Task: estimate the HSE06 result for a Si dangling bond (backed by three Si) with added O near the nitrided SiO2/Si(001) interface (d_int = 1.4 Å (in Si, from interface #1)) (remark: one site in one model; the site was built around H, so may be tight; a lower structure may be missing; the passivant also bonds to other atoms; the defect moves or rebonds away from this site; not checked against measurements).
Answer: passivation reaction energy (negative if exothermic) exchanging atoms with O2 molecules (Fermi level at mid-gap of Si) -3.00 eV and passivation reaction energy (negative if exothermic) from H2O, releasing H2 (Fermi level at mid-gap of Si) -0.38 eV

Q: What does HSE06 on r2SCAN geometries give for an In atom (bonded to 6 O; 2.75 Å from the defect) at interstitial H (charge +1; as a hydroxyl; nearest metals In at 2.3 Å, In at 2.6 Å, In at 2.7 Å, In at 2.7 Å and Ga at 3.0 Å) in amorphous ternary oxide containing indium and gallium in a mole ratio of 2 to 1 (remark: such values missed their lab check, which had only other elements; a learned potential made the glass)?
A: The quadrupole coupling C_Q of ¹¹⁵In is 197 MHz.

Task: estimate the r2SCAN result for an O atom (bonded to 3 Ga; 2.75 Å from the defect) at an O vacancy with one H 3.0 Å away (charge -1; as H on metal; the missing O was bonded to 3 Ga; the metals nearest to the vacant site are Ga at 1.5 Å, Ga at 1.8 Å, Ga at 2.3 Å, Ga at 3.2 Å and Ga at 3.5 Å) in amorphous Ga2O3 (remark: not checked against measurements; a learned potential made the glass; metals trap two of the electrons; without the cell's charged background, about 0.2 eV higher per unit of positive charge; with the core hole its sign may differ).
Answer: initial-state O 1s binding-energy shift (relative to its element's mean in the defect-free film) 0.34 eV and initial-state O 1s binding-energy shift (relative to the same atom without the defect) 0.57 eV

Q: What does HSE06 (partly with r2SCAN force constants) + T-matrix and Boltzmann transport give for Rh on the Si site (RhSi) in zinc-blende GeSi (space group F-43m) (ordered model, q = 0, 1 unpaired electron(s), 1×10²⁰ cm⁻³ defects, T = 300 K, RTA) (remark: the same calculation in r2SCAN missed its lab check; leaves out scattering by the defect's spin or reorientation; rough, as its electronic state depends on the k-points; the real, disordered material conducts heat much less well)?
A: The phonon frequency (below which 50% of the heat is carried) is 3.1 THz and the phonon mean free path (below which 50% of the heat is carried) is 58 nm.